Simulation summary

Within r²SCAN+rVV10, a freestanding sheet of PbMgBr$_{4}$ (P2/m) (2-layer) is found to have a hole effective mass (harmonic mean over directions) of 0.816 m_e.
TiLi$_{2}$F$_{6}$ (P$\bar{3}$1m) was studied in MS0 (remark: doubtful), where its hole effective mass (harmonic mean over directions) equals 2.173 m_e.
Mg2Pb2TeSSe2 (P-1, #2) was studied in HSE, where its hole effective mass (harmonic mean over directions) equals 0.708 m_e and its enthalpy of mixing ΔH$_{mix}$ from the C2/m end members MgPbSSe and MgPbTeSe equals 27.07 meV per atom.
ordered Mg$_{0.5}$Cd$_{0.5}$O (Pmmn) was studied in GGA-PBEsol (remark: doubtful), where its hole effective mass (harmonic mean over directions) equals 1.310 m_e.
MgBaAsH (P3m1) was studied in TASK, where its hole effective mass (harmonic mean over directions) equals 0.701 m_e.
Within BEEF-vdW, ordered Hf$_{0.6}$Ti$_{0.4}$S$_{2}$ (C2/m) is found to have a hole effective mass (harmonic mean over directions) of 0.724 m_e.
Within TM, Ni$_{2}$SrBaO$_{6}$ (P$\bar{6}$m2) (remark: doubtful) is found to have a hole effective mass (harmonic mean over directions) of 4.239 m_e.
Within MS-B86bl, Sb$_{2}$SnSe$_{5}$ (P1) (remark: doubtful) is found to have a hole effective mass (harmonic mean over directions) of 1.051 m_e.
When ZnSiP2 (I-42d) is measured, the hole mass is 0.4 m_e (300 K, Hall effect). ZnSiP2 (C2) was studied in GGA-PBEsol, where its hole effective mass (harmonic mean over directions) equals 0.267 m_e, its polycrystalline shear modulus in the Voigt-Reuss-Hill approximation equals 53.68 GPa, its Young's modulus E in the Hill approximation equals 135.2 GPa, its polycrystalline Poisson's ratio ν (Hill average) equals 0.259, its v$_{L}$ (polycrystal) equals 6.910 km/s and its transverse elastic wave velocity in the polycrystal equals 3.941 km/s.
Hg$_{3}$SnSe$_{4}$ (I$\bar{4}$2m) was studied in r²SCAN+D3(BJ)-ATM+SOC (remark: doubtful: the gap is so narrow that the bands may be inverted), where its hole effective mass (harmonic mean over directions) equals 0.727 m_e.
SnPbSTe (Cm) was studied in LDA, where its hole effective mass (harmonic mean over directions) equals 0.176 m_e.
Within rev-vdW-DF2, W$_{2}$ZrO$_{8}$ (P$\bar{3}$m1) (remark: doubtful) is found to have a hole effective mass (harmonic mean over directions) of 3.375 m_e.